DFT results

| compound | symmetry | method | colour CIELAB (L*) | colour CIELAB (a*) | colour CIELAB (b*) | colour CIELAB (C*) |
|---|---|---|---|---|---|---|
| Pt4Sc3Ge4 | Immm, #71 | DFT (r2SCAN) | 75 | 1 | 5 | 5 |
| Y6ZnIn5 | Cmmm | DFT (r2SCAN) | 81 | 1 | -1 | 2 |